DFT results

Pd3V5Ti (Fmm2) was studied in HSEsol (remark: doubtful: it includes the strain energy of another functional's geometry), where its energy relative to the composition-weighted average of Ti2Pd and V2Pd in their I4/mmm forms equals 9.225 meV/atom.